Calculated properties

1. trigonal Zn2MgS3 [P31m], neutral sulfur vacancy (next to 1 Mg and 3 Zn), 36-atom cell, chemical potentials of the pure elements: r2SCAN meta-GGA formation energy 4.27 eV
2. orthorhombic HgBa2Sb2 [Cmc2_1], neutral antimony vacancy (6-fold site), 30-atom cell, chemical potentials of the pure elements: SG4 (remark: doubtful: it includes the strain energy of another functional's geometry) formation energy 1.60 eV
3. monoclinic Ga2NAs [Pm], neutral arsenic vacancy (site 3 of 3), 24-atom cell, chemical potentials of the pure elements: r2SCAN meta-GGA formation energy 1.80 eV
4. rhombohedral ZnNiPd2Sc4 [R-3m], neutral scandium on the zinc site, 32-atom cell, chemical potentials of the pure elements: GGA-PBEsol formation energy 1.64 eV